{"formula": "HfZrO₄", "sg": "Pc", "case": "complex of La incorporated on the Hf sublattice and Y incorporated on the Zr sublattice, polar orthorhombic phase, Hf and Zr in alternate (001) planes, charge -1, spin 1/2, about C1 symmetry, nucleus: Zr with 7 O at 2.04 to 2.22 Å, 3.19 Å from the atom with the most spin", "xc": "DD-PBE0 on HSE06 geometries", "remark": "this charge is never the stable one; the defect's images may have set the spin's place", "C_Q(⁹¹Zr) [MHz]": 19.0, "local spin population from Voronoi analysis [electrons]": -0.006}
{"formula": "water attack on cluster-modeled SiO₂ (Si(OH)₂F-OSiH₃) with Si-O bond rupture in aqueous solution", "case": "extra explicit H2O: 2, medium: pure water, mechanism: associative", "xc": "ωB97M-V/SMD//B3LYP-D4", "remark": "this method missed its lab check", "electronic energy change from the isolated reactants to intermediate 3 (adduct) [kJ/mol]": -15.2, "electronic energy of the fourth transition state (Si–O bond breaking) with respect to the isolated reactants [kJ/mol]": -11.7, "product complex (PC) electronic energy relative to infinitely separated reactants [kJ/mol]": -35.4}
{"formula": "sapphire (Al₂O₃)", "case": "complex of C incorporated on the Al sublattice and Zr incorporated on the Al sublattice, charge -1, spin 1/2, about C1 symmetry, nucleus: Zr with 7 O at 1.91 to 2.82 Å and 1 C at 2.24 Å, part of the defect, 2.24 Å from the atom with the most spin", "xc": "DD-PBE0 on HSE06 geometries", "remark": "this charge is never the stable one; the isotropic part is numerically unsure by about 3 MHz; the isotropic part lacks core polarization", "isotropic component of the ⁹¹Zr hyperfine tensor [MHz]": -20.1}
{"formula": "hydroxylated α-cristobalite SiO₂(101) (single silanols, 4.9 OH/nm²)", "case": "band of the antisymmetric N-H stretch of weakly hydrogen-bonded NH2 bonded to N (one mode per cell) at the reacting site after the step O-MoCl4* + N2H4 → O-MoCl3(NHNH2)* + HCl (earlier: MoCl5 binds at O-H and loses Cl as HCl), 1.6 nm² supercell", "xc": "r²SCAN+rVV10", "remark": "such values missed their lab check in r2SCAN+rVV10; the product may have lower forms", "ν̃_harm [cm-1]": 3591, "harmonic freq. (deuterated, H → D) [cm-1]": 2665}
{"formula": "a-InGaZnO₄ surface at a coverage of 6.9 OH/nm²", "case": "band of the In-O stretch of O bonded to Ga, In and Sn (mixed with the Sn-O stretch of O bonded to Ga, In and Sn; one mode per cell) at the reacting site before the step O-SnMe3* + H2O → O-SnMe2(OH)* + CH4 (earlier: SnMe4 binds at O-H and loses Me as CH4), 1.2 nm² supercell", "xc": "PBEsol", "remark": "not checked against measurements; one small patch, and a learned potential made the glass; rough, from few k-points", "in-plane infrared intensity I_x + I_y per cell [km/mol]": 300}
{"formula": "one adsorbed Zr atom on an Ni(100) substrate", "xc": "RPBE", "adatom–Ni bond length (shortest) at the lowest-barrier diffusion transition state [Å]": 2.24, "perpendicular height at the transition state for the most favourable hop, referenced to the clean surface's highest atom [Å]": 1.65, "atoms-in-molecules (AIM) charge at the saddle point of the minimum-barrier hop [e]": 1.15, "absolute Hirshfeld spin moment of the adatom at the saddle point of the easiest hop [μB]": 0.35}
{"formula": "uncovered (111) face of CoSi₂ with a terminal silicon–cobalt–silicon trilayer", "case": "C atom (bonded to 3 H and N; C-N 1.44 Å) of intact adsorbed Al(NMe2)3, 0.91 nm⁻² coverage", "xc": "r²SCAN ΔSCF on r²SCAN+rVV10 geometries", "remark": "not checked against measurements", "initial-state part of the C 1s shift (relative to C bonded to 3 H and N in gaseous Al(NMe2)3, after adding the adsorbate-free surface's work function) [eV]": 1.03}
{"formula": "the gas-phase dissociative ionization e⁻ + Zr(NMe2)(OH) → Zr(OH) + NMe2⁺ (rearranged) + 2 e⁻", "xc": "CCSD(T)//ωB97X-D3(BJ)", "remark": "not checked against measurements; a ground state's spin is unsure", "thermodynamic threshold energy at 0 K [eV]": 9.47}
{"formula": "gaseous As(NH2)(NHtBu)2", "case": "name: aminobis(tert-butylamino)arsine", "xc": "ωB97M-V//ωB97X-D3(BJ)", "cation relaxation energy (E_relaxed − E_neutral geometry) [eV]": -0.27}
{"formula": "aqueous-phase Zr–O bond breaking by the HF₂⁻ anion in zirconium silicate modeled by the Zr(OSiH₃)₂(OH)-OSiH₃ cluster", "case": "with 3 extra explicit water molecules and 1 M etchant, route where the new group first attaches to the metal", "xc": "r²SCAN-D4/SMD//B3LYP-D4", "remark": "this method missed its lab check; the change with temperature is unreliable; another path, with a much lower barrier, may be taken instead; the metal has fewer neighbors than in many solids, so may react far more easily than its film; the metal may hold too few waters; ωB97M-V's barriers on metals are below measured ones; forms with a further bridge, which can be much lower, were left out", "log10 of the pseudo-first-order Eyring rate constant per bond in s⁻¹ at 80 °C and 1 mol/L etchant": 4.6}
{"formula": "gaseous GeMe3(acac)", "case": "name: (acetylacetonato)trimethylgermane", "xc": "G0W0@ωB97X-D3(BJ)//ωB97X-D3(BJ)", "remark": "not checked against measurements", "binding energy of occupied level 20, counted from the highest, with levels of like energy grouped [eV]": 21.9, "binding energy of occupied level 21, counted from the highest, with levels of like energy grouped [eV]": 22.5, "binding energy of occupied level 22, counted from the highest, with levels of like energy grouped [eV]": 22.8, "binding energy of occupied level 23, counted from the highest, with levels of like energy grouped [eV]": 23.8, "binding energy of occupied level 24, counted from the highest, with levels of like energy grouped [eV]": 24.7, "binding energy of occupied level 25, counted from the highest, with levels of like energy grouped [eV]": 31.3}
{"formula": "TiB₂", "sg": "P6/mmm", "case": "K incorporated on the Ti sublattice", "xc": "r2SCAN", "remark": "not checked against measurements; may not be converged with the cell's size", "heat of solution of potassium (references: bulk K and bulk Ti) [eV]": 9.57}
{"formula": "C impurity at the Sigma 3 (112) symmetric tilt boundary about [11̄0] in bcc W", "case": "area per solute atom of 0.74 nm²", "xc": "RPBE", "remark": "only its sign in r2SCAN was checked against measurements", "Rice-Wang change in cleavage work per impurity atom (negative when embrittling), impurity at its minimum-energy site on either cleaved surface [eV]": -0.34}
{"formula": "amorphous HfO2 on amorphous InGa3Zn2O8", "case": "O atom (bonded to 3 Hf at 2.05 to 2.12 Å; 5.5 Å into the amorphous HfO2 from the interface) in a stack", "xc": "PBEsol ΔSCF on HSE06 geometries", "remark": "atoms' shifts narrowly missed their lab check; one small model of the interface", "E_B − ⟨E_B⟩ for O 1s (average taken inside the amorphous HfO₂) [eV]": -0.10, "initial-state contribution to the O 1s core-level shift relative to the mean line inside the amorphous HfO₂ [eV]": -0.08, "O 1s binding-energy shift due to final-state effects (reference: average line inside the amorphous HfO₂ film) [eV]": -0.02}
{"formula": "zinc-blende GaP", "sg": "F-43m", "case": "Be on Ga's site, charge -1, Td symmetry, atom: the defect's Be, with 4 P as neighbours", "xc": "r2SCAN", "single-atom spring constant k_max along the stiffest direction with all other atoms clamped [eV/Å²]": 7.51, "intermediate principal value of the onsite force-constant tensor Φ_ii (all other atoms clamped) [eV/Å²]": 7.50, "on-site force constant along the softest direction (all other atoms fixed) [eV/Å²]": 7.50}
{"formula": "an O vacancy in amorphous In-Ga-Zn oxide (In:Ga:Zn = 3:1:2)", "case": "168-atom sample no. 3", "xc": "HISS + transition-state theory with r²SCAN prefactors", "remark": "a learned potential made the glass; not checked against measurements; corrected for the glass's own relaxation", "log10 of the defect diffusion coefficient in cm²/s at 100 °C, with the Fermi level at the CBM and trapping at charge 0": -22.1, "log10 of the defect diffusion coefficient in cm²/s at 200 °C, with the Fermi level at the CBM and trapping at charge 0": -17.7, "log10 of the defect diffusion coefficient in cm²/s at 300 °C, with the Fermi level at the CBM and trapping at charge 0": -14.8}
{"formula": "clean AlN(101̄0) surface", "case": "N atom (in C9H24HfN3; bonded to 2 C and Hf) of reacted Hf(NEtMe)4 (split into C9H24HfN3 (on Al and N) and C3H8N (on Al)), 0.59 nm⁻² coverage", "xc": "HSE06 ΔSCF on r²SCAN+rVV10 geometries", "remark": "not checked against measurements; other products may be lower", "N 1s CLS (reference: N bound to 2 C and 1 Hf in gas-phase TEMAHf) [eV]": 0.07}
{"formula": "reaction Ru(Me-amd)2(CO)2* → Ru(Me-amd)2(CO)* + CO* on Ru(0001) precovered with 5.7 NH per nm²", "case": "1.59 nm² cell, Me-amd: N,N'-dimethylacetamidinate", "xc": "r²SCAN+rVV10//rev-vdW-DF2", "remark": "the same calculation in rev-vdW-DF2 missed its lab check on clean surfaces' barriers", "transition-state energy relative to the adsorbed reactant [eV]": 0.24, "apparent activation energy relative to the gas-phase reactant [eV]": -3.87}
{"formula": "initially clean Si(100)-p(2×2) with buckled dimers after adsorption of 6.8 HBr molecules per nm²", "case": "surface unit cell of 1.18 nm²", "xc": "r²SCAN+rVV10", "remark": "a rebuilt layer, which a real surface needn't reach", "mean QTAIM (Bader) atomic charge of added H bonded to 1 Si [e]": -0.66, "mean length of the H-Si bonds formed by added H with Si coordination number 1 [Å]": 1.481}
{"formula": "diffusion of the interstitial O along the Σ5 (210)[001] symmetric tilt grain boundary in L12 Al3Sc", "xc": "RPBE", "remark": "not checked against measurements", "energy barrier to migration along [001] [eV]": 0.62, "energy barrier to migration along [12̄0] [eV]": 0.66, "migration barrier along the easiest direction, referenced to bulk [eV]": 0.10, "migration barrier in the easiest direction minus the bulk's, plus the segregation energy [eV]": -0.56}
{"formula": "amorphous In-Zn mixed oxide with a molar In-to-Zn ratio of 5:1", "case": "In atom (bonded to 5 O; 3.87 Å from the defect) at interstitial H (charge -1; as H on metal; nearest metals In at 1.8 Å, In at 1.9 Å, In at 2.1 Å, Zn at 3.1 Å and In at 3.4 Å)", "xc": "HSE06 on r²SCAN geometries", "remark": "such values missed their lab check, which had only other elements; a learned potential made the glass; the structure isn't a minimum in HSE06; usually not the lowest form at this charge", "¹¹⁵In nuclear quadrupole coupling constant (C_Q) [MHz]": 331}
{"formula": "bilayer of MoSiGeN4 (N-Ge-N-Mo-N-Si-N from the bottom) on WSi2N4 midway between AbBcBbA BcCaCcB and AbBcBbA CaAbAaC stacking", "case": "stacking sequence read from the bottom up, capital letters denote anions, lattice-matched by strain", "xc": "optB86b-vdW", "remark": "not checked against measurements", "ΔE relative to AbBcBbA BcCaCcB stacking [meV per unit cell]": 14.68, "perpendicular distance between facing atomic planes of neighbouring layers [Å]": 3.019, "electrostatic potential of the top vacuum region relative to the bottom one [mV]": 568.2}
{"formula": "Nb", "sg": "Im3̄m", "case": "Y_Nb at the 1/2⟨111⟩ edge dislocation, 1/2⟨111⟩(110) slip system, dislocation line along ⟨112⟩, one defect every 8.0 Å along the dislocation", "xc": "r²SCAN on PBEsol geometries", "remark": "this method missed its lab check in other metals", "defect–dislocation binding energy, positive for attraction [eV]": 1.16}
{"formula": "Ni(CH₃C(CH₂)CH₃) adsorbed on Al-terminated NiAl(100)", "xc": "RPBE//rev-vdW-DF2", "remark": "the same calculation in rev-vdW-DF2 missed its lab check", "formation energy relative to Ni(s), CH₄(g) and H₂(g) [eV]": 2.56}
{"formula": "H-passivated InN(0001)", "case": "reaction NH3(g) + H* → NH2* + H2(g) (exchange with a surface group; the molecule's H atom bonds to the surface group's H atom, and the rest of the molecule stays on the surface) at a surface In atom, H on 3 of every 4 surface atoms, 1.30 nm² slab cell", "xc": "rev-vdW-DF2//r²SCAN+rVV10", "remark": "not checked against measurements; a higher saddle may lie on the way; the barrier may be largely the molecule's release from another site; the saddle covers only a later part of the step; the saddle may be that of another motion", "forward reaction barrier from the adsorbed state [eV]": 1.28, "saddle-point energy relative to the separated reactants [eV]": -0.15}
{"formula": "pristine Al(111)", "case": "ordered monolayer of the amine C12H27N (R-NH2 → RNH2*, R = dodecyl), 2-molecule cell, 4.15 molecules/nm²", "xc": "r²SCAN+rVV10 on rev-vdW-DF2 geometries", "remark": "this kind of calculation missed its lab check; such changes were mostly too negative; a thicker slab binds a little more weakly; its size may be too small, as electrons may leak into the layer", "work function shift ΔΦ on coating [eV]": -2.63}
{"formula": "LiNbO3-type LiTaO₃", "case": "Pd incorporated on the Li sublattice", "xc": "HSE06", "nearest-neighbor Pd-O distance (charge state 0) [Å]": 2.15, "magnitude of the Pd displacement from its lattice site for defect charge 0 [Å]": 0.09, "nearest-neighbor Pd-O distance (charge state -1) [Å]": 2.06, "magnitude of the Pd displacement from its lattice site for defect charge -1 [Å]": 0.74}
{"formula": "elementary step C₂H₅* → CH₃* + CH₂* over Al/Cu-terminated η2-CuAl(001) with lattice axes ordered b < c < a", "xc": "harmonic transition-state theory on optB88-vdW//rev-vdW-DF2", "remark": "the same calculation in rev-vdW-DF2 missed its lab check on barriers", "log10 of the rate constant of the forward reaction in s⁻¹ at 200 °C": -11.4, "log10 of the rate constant of the forward reaction in s⁻¹ at 300 °C": -7.2, "log10 of the rate constant of the forward reaction in s⁻¹ at 400 °C": -4.2, "log10(k_rev/s⁻¹) at 300 °C, per site at unit coverages": -8.8}
{"formula": "CH₃OH* → CH₂OH* + H* on Rh(111) precovered with 11.9 F/nm²", "case": "1.01 nm² surface supercell", "xc": "harmonic transition-state theory on r²SCAN+rVV10//rev-vdW-DF2", "remark": "the same calculation in rev-vdW-DF2 missed its lab check on clean surfaces' barriers; includes a transfer of charge that depends on the cell, and is probably overstated; the barrier may be too high, as the path starts above the reactants' lowest state; only an estimate, as no saddle converged; the slab's lower magnetic state isn't used", "log10(k_rev/s⁻¹) at 300 °C, per site at unit coverages": 4.3}
{"formula": "hexagonal La2O3", "sg": "P-3m1", "case": "N on O's site next to Si on La's site, in its lowest form at each charge", "xc": "HSE06", "remark": "not checked against measurements", "shift of the defect formation energy on -1.5% hydrostatic volume change, q = -2, Fermi level pinned at the valence band maximum [meV]": 76, "shift of the defect formation energy on +1.5% hydrostatic volume change, q = -2, Fermi level pinned at the valence band maximum [meV]": -97, "formation enthalpy change of the defect in charge state -2 with -2% equibiaxial strain in the (001) plane, Fermi energy at the valence-band edge [meV]": -54, "formation enthalpy change of the defect in charge state -2 with +2% equibiaxial strain in the (001) plane, Fermi energy at the valence-band edge [meV]": -350, "formation enthalpy change of the defect in charge state -2 with uniaxial loading along [100] to -1% strain, preferred orientation, Fermi energy at the valence-band edge [meV]": -83, "formation enthalpy change of the defect in charge state -2 with uniaxial loading along [100] to +1% strain, preferred orientation, Fermi energy at the valence-band edge [meV]": -64}
{"formula": "first transition state in the aqueous cleavage of the Zn-O bond of Zn(OH)(H2O)2-OZn(OH)(H2O)2 (a cluster model of an oxide of In, Ga, Zn or Sn, such as IGZO or ITO) by HO2⁻ (keeping its O-O bond)", "case": "3 further explicit waters, etchant at 1 mol/L, a path on which the metal first binds the new group; at this point: Zn-O forms and H transfer", "xc": "ωB97M-V/SMD//B3LYP-D4", "Zn(central)–O(leaving) Wiberg index": 0.17, "forming-bond Zn–O Wiberg index": 0.09}
{"formula": "CHNC* → CH* + CN* on Pt(111)", "xc": "rev-vdW-DF2", "breaking N-C bond distance at the TS [Å]": 1.85, "ν‡ (magnitude of the imaginary frequency, fixed slab) [cm-1]": 556, "net adsorbate charge at the transition state from Bader analysis [e]": -0.43, "ZPE correction to the forward barrier [eV]": -0.07}